r2SCAN+rVV10 run on α-cristobalite SiO2(101) slab bearing 4.9 single silanols (≡Si-OH) per square nanometer of surface, band of the O-H stretch of OH bonded to Hf (the highest in wavenumber of 3 such; one mode per cell) at the reacting site before the step Hf-O-H* + GaMe3 → Hf-O-GaMe2* + CH4 (earlier: HfCl4 binds at O-H and loses Cl as HCl, then H2O replaces the grafted group's Cl with OH, releasing HCl (three times)), lateral cell size 1.6 nm² (remark: not checked against measurements) finished: surface-normal component of the infrared intensity per cell = 100 km/mol